DFT results

* hydroxylated (001) face of anatase-phase TiO2 bearing 4.7 terminal OH groups per square nanometer, surface Ti atom (bonded to 5 O, and to O of the adsorbate; 1.6 Å below the adsorbate-free surface's top heavy atom) beside intact adsorbed BuOH, adsorbate coverage of 0.78 per nm²: HSE06 ΔSCF on r²SCAN+rVV10 geometries (remark: the real surface's full reconstruction is left out; less sure for a transition metal in a compound) binding energy offset of the titanium 2p3/2 photoemission peak from the substrate's own peak 0.01 eV